Simulation summary

Formula, Space group, System, Theory, Remark, Result
AlSeF₇, P3, -, r²SCAN, -, net magnetic moment μ 0.0 Bohr magnetons per atom
V(AsO₄)F, C2/c, -, r²SCAN+U+rVV10, -, calculated VBM–CBM gap 1.5 eV
Zn₂AuSbO₆, P2₁/c, -, r²SCAN+rVV10, -, formation enthalpy -1.2 eV per atom
Mg₄B₆O₁₃, I4̄3m, -, HSE, -, calculated VBM–CBM gap 6.8 eV
Cu5ScO4, P-3m1, -, r²SCAN, -, calculated minimum direct band gap 0.82 eV
Sr₅O₃, P4/nmm, -, r²SCAN, -, max. atomic moment 0.05 Bohr magnetons; magnetic polarization J 0.00 T; magnetic energy difference ΔE = E_other − EFM (lowest-energy other order) 26 meV per magnetic atom
VBO₄, C222₁, -, HSE, -, calculated VBM–CBM gap 4.4 eV
Ti₂TaC, C2/m, -, r²SCAN, -, formation enthalpy -0.5 eV per atom
Cu3(SeO3)2F2, C2/m, -, r²SCAN+U+rVV10, -, max. atomic moment 0.74 Bohr magnetons; magnetic polarization J 0.00 T; magnetic energy difference ΔE = E_other − EFM (lowest-energy other order) -40 meV per magnetic atom
V₆IrSi, Pm3̄, -, revTPSS, -, atomic volume 13 A^3/atom
Lu₂Ta₅V₃Fe₂₀, I4̄m2, -, r²SCAN, -, formation enthalpy 0.0 eV per atom
Ba₂OSe, Pmmn, -, r²SCAN+rVV10, -, net magnetic moment μ 0.0 Bohr magnetons per atom
InVO₄, I4₁/amd, -, r²SCAN, -, formation enthalpy -2.2 eV per atom
YInW₂N₆, P31m, -, r²SCAN, -, atomic volume 13 A^3/atom
ThTiO4, I41/a, -, r²SCAN, -, B0 176 GPa
ScMn₂Ir₃Si₃, Pnma, -, r²SCAN, -, D_calc 10.20 g/cm3; E_hull (compound itself excluded from the hull) 12 meV per atom; cohesion energy 5.97 eV per atom; DOS(EF) 0.22 per eV per atom
Ag2HgSiTeS3, Cm, -, r²SCAN+rVV10, -, formation enthalpy -0.3 eV per atom
ScNi₄Si₃, P2₁/m, -, r²SCAN, -, net magnetic moment μ 0.0 Bohr magnetons per atom
TeS2, C2, carriers: electrons, "a thermal average over PBEsol's bands (fitted to HSE06's, with spin-orbit coupling)", -, "m*_cond (electrons, HSE06 bands) 0.939 m_0"
MnOs₂O₆, C2/m, (111̄) slab, r²SCAN, -, vacuum work function 5.5 eV
MnPt, P4/mmm, -, r²SCAN, -, net magnetic moment μ 0.0 Bohr magnetons per atom
BaSn₂Sb₂, Pnma, -, r²SCAN+rVV10, -, D_calc 6.06 g/cm3; E_hull (compound itself excluded from the hull) 33 meV per atom; cohesion energy 3.46 eV per atom; DOS(EF) 0.06 per eV per atom
Tl₂Ti₂O₇, Fd3̄m, -, r²SCAN+U+rVV10, -, D_calc 7.91 g/cm3; E_hull (compound itself excluded from the hull) 72 meV per atom; DOS(EF) 0.02 per eV per atom
Ti3MnC4, Cmmm, -, r²SCAN, -, formation enthalpy -0.7 eV per atom
BeGa₂GeN₄, Pc, -, r²SCAN, -, D_calc 5.61 g/cm3; E_hull (compound itself excluded from the hull) 11 meV per atom; cohesion energy 4.76 eV per atom
CoGaTaS₅, R3m, -, r²SCAN+rVV10, -, atomic volume 18 A^3/atom
LaNiInRuO₆, P1̄, -, r²SCAN+U, -, D_calc 7.22 g/cm3
LaMn2Si2, I4/mmm, (105) surface, r²SCAN, -, vacuum work function 3.5 eV
MgSc2GaZrN5, P3m1, -, HSE, -, calculated minimum direct band gap 2.65 eV; calculated band gap including spin-orbit coupling 1.82 eV
InTe₂, Pmma, -, r²SCAN+rVV10, -, calculated minimum direct band gap 0.69 eV
TiMoCo₂Si₂, I4̄2d, "(112) slab, NSP calculation", r²SCAN+rVV10, may be polar, E_surf 2.8 J/m^2
Li₁₃Ti₁₅C₁₃₅, Cmmm, -, r²SCAN, -, formation enthalpy -0.2 eV per atom